Relaxed structures from a DFT study of Pd on Al's site in Ga3AlP4 (P-43m)

They can include metastable forms and reference structures, such as a clean host or a free molecule. Learned potentials proposed many of the starting structures, and made any amorphous part.

A periodic cell (Al5Ga18P24Pd, charge +2, net moment 1 μB), relaxed in DD-RSH-CAM:
48
Lattice="-5.4595 -5.4595 5.4595 -5.4595 5.4595 5.4595 -5.4595 0 -10.9189" pbc="T T T"
P -6.83 1.362 -6.808
Ga -8.183 -2.741 -5.523
Al -5.469 -0.014 -5.44
Ga -8.179 2.739 -5.426
P -9.604 -4.16 -4.172
P -6.852 -1.392 -4.109
P -4.087 1.348 -4.08
P -9.563 1.366 -4.114
Ga -10.966 -2.759 -2.752
Ga -10.875 2.765 -2.761
Ga -2.749 -0.069 -2.73
Ga -8.196 -0.011 -2.741
Ga -5.463 2.707 -2.725
P -9.557 -1.403 -1.399
P -4.148 -1.368 -1.365
P -14.948 -1.303 -1.402
P -6.827 1.339 -1.363
P -12.266 1.379 -1.408
P -9.566 4.104 -1.353
Ga -8.201 -2.755 -0.01
Al -10.908 -0.009 -0.04
Al -5.492 -0.014 0.024
Ga -8.197 2.705 -0.011
P -12.25 -1.364 1.347
P -9.565 1.342 1.345
P -6.83 4.107 1.335
P -6.841 -1.41 1.385
P -1.449 -1.294 1.389
P -4.137 1.377 1.387
Ga -5.432 -2.762 2.738
Ga -13.648 -0.07 2.712
Ga -8.202 -0.012 2.723
Ga -10.935 2.704 2.706
Ga -5.521 2.762 2.736
Ga -2.8 0.051 2.785
P -9.55 -1.386 4.091
P -4.128 -1.377 4.108
P -12.314 1.35 4.062
P -6.833 1.366 4.095
P -6.81 -4.156 4.166
Al -10.928 -0.008 5.422
Ga -8.209 2.744 5.407
Pd -5.47 5.354 5.448
Ga -8.22 -2.735 5.504
Al -5.47 0.012 5.452
P -6.81 -1.374 6.795
P -9.565 1.365 6.796
Ga -8.137 0.047 8.115

A periodic cell (Al5Ga18P24Pd, charge +1), relaxed in DD-RSH-CAM:
48
Lattice="-5.4595 -5.4595 5.4595 -5.4595 5.4595 5.4595 -5.4595 0 -10.9189" pbc="T T T"
P -6.83 1.357 -6.816
Ga -8.202 -2.773 -5.515
Ga -8.165 2.77 -5.466
Al -5.47 -0.014 -5.447
P -9.618 -4.221 -4.228
P -6.867 -1.39 -4.125
P -4.089 1.349 -4.081
P -9.569 1.413 -4.128
Ga -10.947 -2.807 -2.796
Ga -8.214 0.004 -2.76
Ga -10.917 2.816 -2.78
Ga -2.746 -0.055 -2.711
Ga -5.453 2.714 -2.718
P -9.566 -1.413 -1.42
P -4.159 -1.366 -1.368
P -14.869 -1.24 -1.443
P -6.833 1.337 -1.364
P -12.252 1.388 -1.422
P -9.56 4.107 -1.359
Al -10.908 -0.009 -0.052
Ga -8.2 -2.743 -0.009
Al -5.492 -0.012 0.035
Ga -8.197 2.711 -0.009
P -9.563 1.338 1.347
P -6.838 4.111 1.344
P -12.239 -1.365 1.35
P -6.831 -1.416 1.406
P -1.527 -1.233 1.426
P -4.15 1.388 1.403
Ga -13.653 -0.058 2.694
Ga -8.183 0.005 2.742
Ga -10.945 2.712 2.699
Ga -5.449 -2.807 2.779
Ga -2.853 0.04 2.827
Ga -5.482 2.814 2.76
P -9.534 -1.385 4.107
P -4.157 -1.385 4.137
P -12.313 1.35 4.063
P -6.829 1.413 4.112
P -6.786 -4.218 4.215
Al -10.929 -0.009 5.43
Pd -5.469 5.196 5.447
Ga -8.199 -2.77 5.495
Al -5.47 0.032 5.452
Ga -8.229 2.773 5.45
P -6.781 -1.387 6.763
P -9.565 1.356 6.803
Ga -8.084 0.033 8.073

A periodic cell (Al5Ga18P24Pd, net moment 3 μB), relaxed in DD-RSH-CAM:
48
Lattice="-5.4595 -5.4595 5.4595 -5.4595 5.4595 5.4595 -5.4595 0 -10.9189" pbc="T T T"
P -6.821 1.365 -6.822
Ga -8.191 -2.729 -5.466
Al -5.461 0.008 -5.459
Ga -8.195 2.736 -5.457
P -9.56 -4.096 -4.098
P -6.818 -1.356 -4.102
P -9.557 1.359 -4.099
P -4.098 1.366 -4.101
Ga -10.925 -2.728 -2.735
Ga -5.459 -2.726 -2.731
Ga -8.186 0 -2.73
Ga -2.728 -0.004 -2.73
Ga -10.91 2.735 -2.735
P -9.56 -1.355 -1.358
P -4.106 -1.353 -1.357
P -12.282 1.365 -1.364
P -6.817 1.363 -1.361
P -9.562 4.107 -1.356
Ga -8.19 -2.728 -0.003
Al -10.923 0.008 -0.003
Al -5.46 0.008 0.003
Pd -0.006 0.002 0.004
Ga -8.19 2.73 -0.003
P -12.274 -1.355 1.356
P -6.82 -1.357 1.356
P -1.367 -1.364 1.364
P -9.562 1.363 1.358
P -4.098 1.365 1.363
P -6.819 4.106 1.353
Ga -10.92 -2.726 2.727
Ga -5.453 -2.729 2.73
Ga -13.651 -0.004 2.725
Ga -8.193 0 2.726
Ga -2.729 0 2.727
Ga -5.469 2.737 2.732
P -6.819 -4.096 4.094
P -9.562 -1.355 4.1
P -4.103 -1.357 4.103
P -12.28 1.365 4.097
P -6.822 1.359 4.096
Ga -8.188 -2.73 5.461
Al -10.92 0.007 5.458
Al -5.461 0.005 5.46
Ga -8.186 2.733 5.453
P -6.82 -1.357 6.816
P -9.56 1.363 6.82
Ga -8.192 0.002 8.189
P -9.561 -1.355 9.56

A periodic cell (Al5Ga18P24Pd, charge -1, net moment 2 μB), relaxed in DD-RSH-CAM:
48
Lattice="-5.4595 -5.4595 5.4595 -5.4595 5.4595 5.4595 -5.4595 0 -10.9189" pbc="T T T"
P -6.812 1.354 -6.829
Ga -8.209 -2.756 -5.453
Al -5.453 0.004 -5.469
Ga -8.181 2.757 -5.505
P -9.593 -4.145 -4.157
P -6.828 -1.352 -4.113
P -9.562 1.408 -4.108
Ga -10.902 -2.767 -2.771
Ga -13.587 -0.008 -2.784
Ga -5.471 -2.717 -2.729
Ga -8.202 0.019 -2.748
Ga -2.712 0.022 -2.702
Ga -10.959 2.776 -2.748
P -6.831 -4.094 -1.362
P -9.566 -1.359 -1.377
P -4.102 -1.358 -1.364
P -14.917 -1.315 -1.435
P -12.272 1.365 -1.366
P -6.818 1.366 -1.366
P -9.551 4.104 -1.37
Ga -8.191 -2.71 -0.001
Al -10.922 0.003 -0.004
Al -5.46 0.001 0.002
Ga -8.189 2.737 -0.001
P -9.552 -4.095 1.361
P -12.279 -1.357 1.361
P -6.815 -1.36 1.377
P -1.459 -1.309 1.43
P -9.561 1.367 1.365
P -4.11 1.365 1.362
P -6.829 4.105 1.37
Ga -10.911 -2.716 2.727
Ga -13.669 0.02 2.7
Ga -8.179 0.019 2.746
Ga -5.42 2.775 2.744
Ga -5.478 -2.768 2.77
Ga -2.792 -0.006 2.781
P -9.556 -1.35 4.111
P -4.138 -1.372 4.137
P -6.818 1.409 4.106
P -6.791 -4.143 4.158
Ga -8.174 -2.753 5.448
Al -10.929 0.006 5.469
Al -5.461 0.027 5.459
Ga -8.197 2.76 5.502
Pd -5.459 5.299 5.455
P -6.782 -1.373 6.779
P -9.566 1.356 6.828

A periodic cell (Al5Ga18P24Pd, charge -2, net moment 1 μB), relaxed in DD-RSH-CAM:
48
Lattice="-5.4595 -5.4595 5.4595 -5.4595 5.4595 5.4595 -5.4595 0 -10.9189" pbc="T T T"
P -6.853 1.341 -6.848
Al -5.491 -0.01 -5.506
Ga -8.222 2.767 -5.532
Ga -8.234 -2.808 -5.419
P -4.148 1.366 -4.156
P -9.538 -4.198 -4.069
P -6.837 -1.363 -4.12
P -9.581 1.395 -4.118
Ga -10.882 -2.804 -2.769
Ga -8.219 0.008 -2.762
Ga -2.769 0.024 -2.78
Ga -10.994 2.763 -2.757
Ga -5.476 -2.722 -2.729
P -9.582 -1.353 -1.373
P -4.098 -1.368 -1.378
P -12.291 1.338 -1.368
P -6.831 1.356 -1.382
P -9.563 4.081 -1.376
Ga -8.201 -2.707 -0.009
Al -10.94 -0.004 0.004
Al -5.46 -0.006 -0.019
Ga -8.199 2.724 -0.009
P -4.108 1.339 1.349
P -12.302 -1.369 1.36
P -6.82 -1.354 1.356
P -1.397 -1.291 1.385
P -9.566 1.355 1.367
P -6.834 4.08 1.359
Ga -5.515 -2.803 2.75
Ga -10.924 -2.721 2.712
Ga -8.179 0.009 2.747
Ga -5.402 2.764 2.74
Ga -2.789 -0.068 2.751
Ga -13.627 0.023 2.762
P -6.862 -4.193 4.051
P -9.564 -1.362 4.104
P -4.151 -1.422 4.133
P -12.253 1.367 4.142
P -6.816 1.397 4.103
Ga -8.165 -2.804 5.399
Pd -5.47 5.442 5.449
Al -10.909 -0.008 5.49
Al -5.469 -0.008 5.45
Ga -8.173 2.771 5.513
P -6.785 -1.421 6.768
P -9.544 1.345 6.83
Ga -8.15 -0.068 8.147
P -9.536 -1.292 9.519

A periodic cell (Al5Ga18P24Pd, charge -3), relaxed in DD-RSH-CAM with forces of up to 0.14 eV/Å left:
48
Lattice="-5.4595 -5.4595 5.4595 -5.4595 5.4595 5.4595 -5.4595 0 -10.9189" pbc="T T T"
P -6.819 1.317 -6.876
Ga -8.218 2.72 -5.564
Al -5.458 -0.001 -5.511
Ga -8.239 -2.767 -5.406
P -9.589 -4.132 -4.121
P -6.808 -1.336 -4.115
P -9.574 1.375 -4.116
P -4.122 1.361 -4.134
Ga -10.87 -2.766 -2.771
Ga -8.214 0.006 -2.754
Ga -11.024 2.713 -2.751
Ga -5.473 -2.71 -2.718
Ga -2.703 0.06 -2.718
P -4.064 -1.38 -1.373
P -6.827 1.367 -1.384
P -9.571 4.072 -1.402
P -6.818 -4.097 -1.336
P -9.582 -1.329 -1.345
P -12.32 1.317 -1.331
Ga -8.201 -2.704 -0.007
Al -10.956 -0.004 0.029
Al -5.441 -0.006 -0.044
Ga -8.202 2.74 -0.012
P -6.817 -1.329 1.327
P -4.077 1.32 1.313
P -12.332 -1.378 1.355
P -9.569 1.369 1.371
P -6.834 4.066 1.384
Ga -10.93 -2.71 2.702
Ga -2.72 -0.105 2.682
Ga -8.185 0.005 2.738
Ga -13.691 0.06 2.701
Ga -5.372 2.715 2.734
Ga -5.524 -2.764 2.752
P -6.804 -4.13 4.103
P -4.128 -1.387 4.109
P -9.592 -1.339 4.099
P -6.825 1.377 4.098
P -4.137 4.101 4.113
Ga -8.156 -2.766 5.386
Pd -5.468 5.446 5.449
Al -10.946 -0.007 5.495
Al -5.472 -0.02 5.451
Ga -8.178 2.721 5.547
P -6.81 -1.388 6.795
P -6.798 4.1 6.789
P -9.583 1.318 6.853
Ga -8.22 -0.102 8.215

A periodic cell (Al5Ga18P24Pd, charge +3), relaxed in DD-RSH-CAM:
48
Lattice="-5.4595 -5.4595 5.4595 -5.4595 5.4595 5.4595 -5.4595 0 -10.9189" pbc="T T T"
P -6.837 1.371 -6.806
Ga -8.168 -2.714 -5.531
Al -5.474 -0.011 -5.436
Ga -8.197 2.729 -5.395
P -9.584 -4.133 -4.134
P -6.844 -1.393 -4.098
P -9.557 1.334 -4.104
P -4.093 1.352 -4.086
Ga -2.763 -0.079 -2.754
Ga -10.984 -2.724 -2.724
Ga -8.181 -0.022 -2.728
Ga -10.842 2.726 -2.738
Ga -5.47 2.699 -2.727
P -9.546 -1.401 -1.387
P -4.144 -1.363 -1.363
P -6.83 1.343 -1.362
P -12.279 1.371 -1.393
P -9.571 4.108 -1.348
Ga -8.198 -2.767 -0.012
Al -10.907 -0.014 -0.035
Al -5.494 -0.01 0.017
Pd -0.023 -0.004 0.009
Ga -8.199 2.704 -0.013
P -12.255 -1.363 1.346
P -1.374 -1.353 1.345
P -9.564 1.342 1.341
P -6.827 4.108 1.327
P -6.849 -1.402 1.367
P -4.127 1.376 1.382
Ga -5.413 -2.722 2.699
Ga -13.63 -0.079 2.735
Ga -8.213 -0.024 2.707
Ga -2.753 0.059 2.743
Ga -10.925 2.699 2.705
Ga -5.558 2.732 2.722
P -6.807 -4.134 4.113
P -9.547 -1.398 4.077
P -4.101 -1.365 4.08
P -6.837 1.331 4.088
P -12.301 1.353 4.066
Al -10.919 -0.017 5.412
Ga -8.202 2.723 5.373
Ga -8.222 -2.722 5.512
Al -5.468 -0.003 5.454
P -6.841 -1.36 6.824
P -9.566 1.367 6.79
Ga -8.186 0.062 8.156
P -9.592 -1.322 9.582

A periodic cell (Al5Ga18P24Pd, charge -1), relaxed in DD-RSH-CAM with forces of up to 0.11 eV/Å left:
48
Lattice="-5.4595 -5.4595 5.4595 -5.4595 5.4595 5.4595 -5.4595 0 -10.9189" pbc="T T T"
P -6.891 -1.177 -9.486
P -6.881 1.388 -6.819
Al -5.517 0.003 -5.494
Ga -8.223 2.842 -5.497
Ga -8.234 -2.84 -5.425
P -4.156 1.376 -4.161
P -6.859 -1.378 -4.123
P -9.576 1.43 -4.122
P -9.507 -4.28 -4.036
Ga -10.881 -2.833 -2.769
Ga -13.531 -0.011 -2.824
Ga -8.216 0.021 -2.765
Ga -2.809 -0.002 -2.821
Ga -10.953 2.833 -2.766
Ga -5.477 -2.717 -2.73
P -9.569 -1.369 -1.392
P -4.118 -1.344 -1.376
P -12.25 1.383 -1.391
P -6.824 1.355 -1.377
P -9.554 4.104 -1.34
Ga -8.191 -2.703 -0.001
Al -10.911 0.01 -0.013
Al -5.469 0.006 0.014
Ga -8.19 2.716 -0.002
P -6.828 4.103 1.339
P -6.811 -1.373 1.392
P -12.261 -1.344 1.374
P -9.555 1.357 1.378
P -4.131 1.382 1.387
Ga -10.905 -2.717 2.728
Ga -5.496 -2.836 2.767
Ga -13.571 -0.004 2.819
Ga -8.164 0.02 2.763
Ga -2.849 -0.009 2.82
Ga -5.426 2.833 2.761
P -6.876 -4.278 4.038
P -9.526 -1.374 4.12
P -6.805 1.431 4.119
P -4.163 -1.439 4.159
P -12.227 1.377 4.16
Ga -8.149 -2.836 5.418
Al -10.867 0.005 5.493
Al -5.461 0.014 5.458
Ga -8.154 2.844 5.494
Pd -5.46 5.419 5.458
P -6.758 -1.439 6.757
P -9.497 1.389 6.815
P -9.486 -1.181 9.483

A periodic cell (Al5Ga18P24Pd, charge +1, net moment 2 μB), relaxed in DD-RSH-CAM:
48
Lattice="-5.4595 -5.4595 5.4595 -5.4595 5.4595 5.4595 -5.4595 0 -10.9189" pbc="T T T"
P -6.849 1.383 -6.802
Ga -8.198 -2.766 -5.482
Al -5.487 -0.002 -5.456
Ga -8.203 2.781 -5.438
P -9.541 -4.179 -4.066
P -6.851 -1.382 -4.108
P -9.56 1.381 -4.108
P -4.115 1.367 -4.115
Ga -13.592 0.036 -2.782
Ga -2.779 -0.038 -2.777
Ga -10.938 -2.761 -2.737
Ga -8.194 0.003 -2.739
Ga -10.882 2.78 -2.747
P -9.558 -1.378 -1.384
P -4.126 -1.354 -1.365
P -12.257 1.385 -1.39
P -6.82 1.355 -1.366
P -6.81 -4.091 -1.347
P -9.555 4.11 -1.339
Ga -8.192 -2.728 -0.002
Al -10.904 0.005 -0.017
Al -5.477 0 0.016
Pd -0.003 0 0.001
Ga -8.187 2.715 -0.002
P -6.822 4.113 1.338
P -12.253 -1.353 1.361
P -6.822 -1.383 1.385
P -1.393 -1.267 1.395
P -9.556 1.357 1.364
P -4.126 1.383 1.383
Ga -5.443 -2.765 2.737
Ga -10.911 -2.732 2.735
Ga -8.186 0.002 2.736
Ga -10.929 2.725 2.721
Ga -5.492 2.778 2.74
Ga -13.601 -0.04 2.773
Ga -2.787 0.042 2.779
P -6.853 -4.176 4.074
P -9.534 -1.375 4.105
P -4.119 -1.385 4.116
P -6.817 1.381 4.104
Ga -8.171 2.784 5.431
Ga -8.187 -2.76 5.476
Al -10.894 0.004 5.454
Al -5.46 0.012 5.458
P -6.801 -1.383 6.8
P -9.527 1.387 6.805
P -9.528 -1.273 9.527

A periodic cell (Al5Ga18P24Pd, net moment 1 μB), relaxed in DD-RSH-CAM with forces of up to 0.18 eV/Å left:
48
Lattice="-5.4595 -5.4595 5.4595 -5.4595 5.4595 5.4595 -5.4595 0 -10.9189" pbc="T T T"
P -6.856 1.373 -6.81
Ga -8.232 -2.815 -5.468
Al -5.493 -0.01 -5.465
Ga -8.205 2.804 -5.485
P -9.603 -4.254 -4.15
P -6.87 -1.391 -4.126
P -9.578 1.419 -4.121
P -4.115 1.354 -4.113
Ga -10.919 -2.818 -2.781
Ga -8.22 0.007 -2.763
Ga -10.941 2.812 -2.76
Ga -5.485 -2.736 -2.748
Ga -2.757 -0.023 -2.75
Ga -5.455 2.724 -2.729
P -9.575 -1.393 -1.406
P -4.136 -1.359 -1.377
P -6.833 1.343 -1.375
P -12.263 1.375 -1.405
P -9.561 4.104 -1.352
Ga -8.201 -2.73 -0.01
Al -10.916 -0.005 -0.031
Al -5.484 -0.01 0.015
Ga -8.198 2.712 -0.009
P -6.837 4.105 1.337
P -12.262 -1.358 1.359
P -6.824 -1.4 1.39
P -9.563 1.344 1.36
P -4.139 1.375 1.381
P -1.504 -1.221 1.471
Ga -13.64 -0.025 2.734
Ga -8.177 0.006 2.746
Ga -5.456 2.81 2.74
Ga -5.477 -2.819 2.766
Ga -2.868 0.025 2.844
P -6.798 -4.252 4.139
P -9.532 -1.387 4.108
P -12.285 1.355 4.096
P -6.82 1.42 4.105
P -4.171 -1.417 4.153
Ga -8.168 -2.81 5.447
Al -10.906 -0.007 5.449
Al -5.469 0.027 5.451
Ga -8.19 2.807 5.467
Pd -5.468 5.185 5.451
P -6.765 -1.417 6.749
P -9.541 1.374 6.795
Ga -8.072 0.018 8.056
P -9.433 -1.228 9.432

A periodic cell (Al5Ga18P24Pd, charge +1, net moment 4 μB), relaxed in HSE06:
48
Lattice="-5.4595 -5.4595 5.4595 -5.4595 5.4595 5.4595 -5.4595 0 -10.9189" pbc="T T T"
P -6.824 -1.356 -9.551
P -9.554 -1.35 -6.822
P -6.825 1.378 -6.831
Ga -8.197 -2.729 -5.466
Al -5.461 0.004 -5.46
Ga -8.194 2.73 -5.461
P -9.559 -4.083 -4.097
P -6.824 -1.355 -4.096
P -9.556 1.368 -4.099
Ga -10.926 -2.726 -2.74
Ga -5.465 -2.73 -2.727
Ga -13.65 -0.008 -2.712
Ga -8.198 -0.003 -2.737
Ga -2.723 0.013 -2.723
Ga -10.907 2.724 -2.734
Ga -5.461 2.73 -2.733
P -6.828 -4.09 -1.362
P -9.555 -1.36 -1.362
P -4.089 -1.355 -1.365
P -12.284 1.378 -1.361
P -6.829 1.369 -1.37
P -9.553 4.112 -1.367
Ga -8.192 -2.73 0.001
Al -10.92 -0.002 0.008
Al -5.465 -0.002 -0.004
Pd -0.01 0.004 0.01
Ga -8.188 2.727 0.002
P -9.556 -4.089 1.365
P -12.293 -1.356 1.365
P -6.828 -1.36 1.364
P -9.552 1.372 1.37
P -4.094 1.376 1.359
P -6.827 4.111 1.369
Ga -5.452 -2.728 2.738
Ga -13.657 0.012 2.72
Ga -8.188 -0.002 2.737
Ga -2.732 -0.002 2.722
Ga -5.464 2.724 2.735
P -6.818 -4.085 4.094
P -9.558 -1.357 4.1
P -6.823 1.369 4.099
Ga -8.181 -2.731 5.461
Al -10.921 0.003 5.466
Al -5.462 0.001 5.461
Ga -8.191 2.723 5.456
P -6.828 -1.35 6.823
P -9.555 1.375 6.835
P -9.566 -1.346 9.567

A periodic cell (Al5Ga18P24Pd, charge +1, net moment 2 μB), relaxed in HSE06:
48
Lattice="-5.4595 -5.4595 5.4595 -5.4595 5.4595 5.4595 -5.4595 0 -10.9189" pbc="T T T"
P -6.821 -1.328 -9.481
Ga -8.213 0.034 -8.149
P -6.834 1.371 -6.802
Ga -8.205 -2.758 -5.501
Al -10.915 0.015 -5.455
Al -5.464 -0.015 -5.453
Ga -8.174 2.746 -5.423
P -9.602 -4.192 -4.141
P -6.85 -1.392 -4.104
P -9.552 1.378 -4.09
P -4.104 1.367 -4.1
Ga -10.964 -2.762 -2.754
Ga -13.616 0.034 -2.758
Ga -8.192 -0.009 -2.735
Ga -2.743 -0.01 -2.738
Ga -10.879 2.744 -2.707
P -6.843 -4.092 -1.377
P -9.568 -1.39 -1.394
P -4.109 -1.349 -1.363
P -12.269 1.366 -1.375
P -6.827 1.362 -1.373
P -14.952 -1.312 -1.345
P -9.533 4.09 -1.337
Ga -8.201 -2.731 -0.009
Al -10.914 -0.008 -0.003
Al -5.467 0.022 0.009
Ga -8.168 2.723 0.017
P -12.258 -1.369 1.379
P -6.84 -1.354 1.351
P -9.552 1.362 1.363
P -4.094 1.39 1.385
P -6.812 4.121 1.369
Ga -10.906 -2.732 2.744
Ga -5.454 -2.703 2.709
Ga -13.642 -0.047 2.734
Ga -8.186 0.013 2.735
Ga -10.922 2.726 2.726
Ga -5.478 2.772 2.751
P -6.838 -4.055 4.082
P -4.109 -1.368 4.101
P -9.554 -1.348 4.098
P -6.817 1.39 4.109
Ga -8.175 2.772 5.447
Pd -5.513 5.424 5.42
Ga -8.207 -2.705 5.472
Al -10.914 0.021 5.452
P -6.82 -1.361 6.812
P -9.548 1.39 6.828

A periodic cell (Al5Ga18P24Pd, charge -1, net moment 2 μB), relaxed in HSE06:
48
Lattice="-5.4595 -5.4595 5.4595 -5.4595 5.4595 5.4595 -5.4595 0 -10.9189" pbc="T T T"
Ga -8.16 -0.035 -8.184
P -6.839 1.374 -6.813
Al -10.919 -0.009 -5.452
Al -5.472 0.009 -5.458
Ga -8.228 2.754 -5.466
Ga -8.232 -2.767 -5.443
P -9.605 -4.152 -4.127
P -6.829 -1.375 -4.1
P -9.561 1.359 -4.083
P -12.244 4.028 -4
Ga -10.922 -2.76 -2.754
Ga -5.442 -2.712 -2.718
Ga -8.182 -0.002 -2.737
Ga -2.683 0.031 -2.741
Ga -10.939 2.67 -2.665
P -9.56 -1.37 -1.377
P -4.05 -1.347 -1.36
P -6.809 1.37 -1.375
P -12.307 1.31 -1.319
P -9.564 4.089 -1.346
Ga -8.181 -2.721 -0.017
Al -10.925 -0.028 0.021
Al -5.426 0.028 -0.02
Pd -0.146 -0.01 -0.002
Ga -8.181 2.73 0.002
P -9.551 -4.087 1.35
P -6.821 -1.312 1.312
P -12.297 -1.374 1.38
P -9.558 1.364 1.367
P -4.05 1.362 1.354
P -6.801 4.084 1.357
Ga -10.915 -2.723 2.718
Ga -5.456 -2.679 2.67
Ga -13.684 0.007 2.718
Ga -8.175 0.015 2.73
Ga -5.413 2.742 2.736
P -6.765 -4.034 4.005
P -9.544 -1.365 4.083
P -4.101 -1.364 4.101
P -12.281 1.362 4.085
P -6.8 1.375 4.093
Ga -8.136 -2.745 5.421
Al -10.91 -0.001 5.451
Ga -8.142 2.741 5.498
P -6.826 -1.363 6.825
P -9.552 1.359 6.812
Ga -8.219 -0.027 8.203
P -9.597 -1.314 9.594

A periodic cell (Al5Ga18P24Pd, charge -1, net moment 2 μB), relaxed in DD-RSH-CAM:
48
Lattice="-5.4595 -5.4595 5.4595 -5.4595 5.4595 5.4595 -5.4595 0 -10.9189" pbc="T T T"
Ga -8.159 -0.037 -8.186
P -9.564 -1.356 -6.812
P -6.835 1.371 -6.814
Al -10.924 -0.008 -5.452
Al -5.473 0.011 -5.46
Ga -8.226 2.749 -5.466
Ga -8.231 -2.764 -5.443
P -9.608 -4.153 -4.133
P -6.824 -1.37 -4.104
P -9.563 1.351 -4.088
P -12.241 4.017 -3.996
Ga -10.919 -2.758 -2.755
Ga -5.443 -2.712 -2.719
Ga -8.18 -0.003 -2.736
Ga -2.681 0.034 -2.739
Ga -10.934 2.66 -2.659
P -9.562 -1.366 -1.373
P -4.049 -1.347 -1.36
P -6.802 1.365 -1.371
P -15.059 -1.314 -1.315
P -12.304 1.304 -1.31
P -9.567 4.092 -1.342
Ga -8.182 -2.722 -0.017
Al -10.921 -0.028 0.025
Al -5.42 0.028 -0.024
Pd -0.161 -0.008 -0.003
Ga -8.179 2.73 0.001
P -9.555 -4.091 1.347
P -6.818 -1.304 1.301
P -4.051 1.36 1.35
P -12.295 -1.371 1.376
P -9.556 1.363 1.365
P -6.799 4.085 1.357
Ga -10.916 -2.723 2.716
Ga -5.451 -2.668 2.663
Ga -13.685 0.007 2.716
Ga -8.175 0.012 2.73
Ga -5.409 2.741 2.738
P -6.764 -4.02 4.001
P -9.552 -1.359 4.085
P -12.28 1.359 4.087
P -6.799 1.373 4.094
Ga -8.139 -2.739 5.419
Al -10.916 -0.003 5.45
Ga -8.143 2.737 5.5
P -6.825 -1.358 6.825
P -9.56 1.354 6.807
Ga -8.223 -0.026 8.206

A periodic cell (Al5Ga18P24Pd, charge -2, atomic moments summing to 0.7 μB), relaxed in r2SCAN:
48
Lattice="-5.4595 -5.4595 5.4595 -5.4595 5.4595 5.4595 -5.4595 0 -10.9189" pbc="T T T"
Ga -8.146 -0.064 -8.21
P -6.826 1.35 -6.823
Al -5.464 0.001 -5.46
Ga -8.256 2.726 -5.518
Ga -8.27 -2.76 -5.42
P -9.671 -4.088 -4.103
P -6.84 -1.36 -4.096
P -9.584 1.362 -4.084
P -12.234 4.067 -4.063
Ga -10.921 -2.721 -2.721
Ga -5.463 -2.712 -2.724
Ga -8.209 0.004 -2.734
Ga -2.661 0.037 -2.706
Ga -11.001 2.682 -2.694
P -6.848 -4.093 -1.376
P -4.056 -1.372 -1.375
P -6.825 1.37 -1.377
P -9.58 4.077 -1.367
P -9.58 -1.333 -1.336
P -12.357 1.316 -1.324
Ga -8.199 -2.712 -0.007
Al -10.967 0 0.028
Al -5.431 0 -0.041
Ga -8.198 2.738 -0.005
P -6.82 -1.328 1.322
P -4.04 1.319 1.312
P -9.553 -4.089 1.364
P -12.345 -1.371 1.356
P -9.574 1.372 1.365
P -6.814 4.078 1.357
Ga -10.944 -2.711 2.708
Ga -5.477 -2.715 2.702
Ga -13.737 0.035 2.69
Ga -8.192 0.006 2.72
Ga -5.395 2.682 2.685
P -6.736 -4.073 4.08
P -9.567 -1.356 4.079
P -4.111 -1.366 4.09
P -6.817 1.361 4.074
P -4.153 4.062 4.054
Ga -8.134 -2.754 5.4
Pd -5.478 5.417 5.442
Al -10.933 0.005 5.451
Al -5.469 -0.016 5.453
Ga -8.137 2.735 5.503
P -6.828 -1.368 6.811
P -9.564 1.354 6.809
Ga -8.25 -0.066 8.195
